tetragonal TiTaCo2 (P4/mmm, No. 123), point defect V_Co⁰, 32-atom cell / DFT-r2SCAN / DOS near E_F (about ±0.4 eV) 0.744 states/eV per atom
rhombohedral carbon (C) (R-3m, No. 166), point defect Si_C (site 1 of 2), 1 in 64 / r2SCAN+rVV10 / unit cell dimension a 2.467 Å / lattice parameter c 20.72 Å / average distance from the dopant site to its 3 nearest neighbors 1.735 Å / relative change in volume per atom 2.025 %
monoclinic K3BP2(1 1 0) surface (C2/c, No. 15), 18.5 Å film / PET-OMat-S+D3(BJ) (machine-learned potential) / surface energy 0.38 J/m^2
monoclinic PoHgSe2 (C2/m, No. 12), 2D sheet, 4 layers / r2SCAN+D3(BJ) / cleavage energy 0.53 J/m^2
orthorhombic CaAuInGa(0 1 0) surface (Cmc21, No. 36), 10.5 Å film / DFT (LDA) / DOS near E_F (about ±0.2 eV) 0.349 states/eV per atom
orthorhombic Cr5MnRh6(0 1 0) surface (Cmmm, No. 65), 16.9 Å film / DFT-r2SCAN (remark: not the ground state; doubtful) / work function 4.65 eV
MgPb4S2Se3 (Cm), Sb substituting for Pb (site 4 of 4), 1 in 12 / DFT-HSE06 / calculated widest band gap in the vicinity of the Fermi level 0.383 eV / calculated energy gap between occupied and unoccupied states 0.000 eV
Ta4Nb3 (R-3m), (0001) surface, 13.2 Å film / r2SCAN+SOC / DOS near E_F (about ±0.2 eV) 1.184 states/eV per atom
Ni2CuAl (Pmmm), (110) surface, 4.1 Å film / DFT-HSE06 (remark: doubtful: it includes the strain energy of another functional's geometry) / surface energy 1.70 J/m^2
cubic YPdAuIn (F-43m, No. 216), point defect Y_In⁰, 32-atom cell / DFT-PBEsol / DOS near E_F (about ±0.4 eV) 0.475 states/eV per atom
orthorhombic Mo2S3Se (Pmc21, No. 26), 2D sheet, 2 layers / r2SCAN+D3(BJ)-ATM (remark: doubtful) / electron affinity (EA) 4.86 eV
tetragonal MoCo3Al2(1 1 0) surface (P4/mmm, No. 123), 3.9 Å film / DFT-PBEsol (remark: doubtful) / magnetic moment 0.20 μB per atom
triclinic Ni2SeTe2(0 0 1) surface (P-1, No. 2), 9.9 Å film / DFT-PBEsol / work function 4.63 eV
davemaoite (monocalcium silicate) (Pm-3m, No. 221), point defect Hf_Ca, 1 in 8 / SevenNet-l3i5 (machine-learned potential) (remark: doubtful: the cell's symmetry or starting geometry may have kept it from a lower structure) / substitution energy E_sub 3.87 eV
Mn3Ge (P63/mmc) / DFT-r2SCAN / magnetic moment 2.60 μB per atom [observed: Mn3Ge (D0_22, I4/mmm): saturation moment per atom 0.23 μB (298 K, composition Mn3.4Ge)]
trigonal In2GaAl3P6 (P3m1, No. 156), point defect V_Al⁰ (site 2 of 3), 36-atom cell, from the pure elements / PET-OMat-S (machine-learned potential) / defect formation energy 4.61 eV